Compound & Case & Functional & Remark & Initial-state O 1s binding-energy shift (relative to its element's mean in the defect-free film) [eV] & Initial-state O 1s binding-energy shift (relative to the same atom without the defect) [eV] \\
\hline
a-InGaZnO (In:Ga:Zn = 5:1:3) & O atom (bonded to 3 In and 1 Zn; 3.38 Å from the defect) at an O vacancy holding one H (charge +1; as H on metal; the missing O was bonded to 2 In and 2 Zn; nearest metals Zn at 1.9 Å, Zn at 2.0 Å, In at 2.2 Å, In at 2.4 Å and Ga at 3.3 Å) & r²SCAN & not checked against measurements; a learned potential made the glass; without the cell's charged background, about 0.2 eV higher per unit of positive charge; with the core hole its sign may differ & -0.05 & 0.03 \\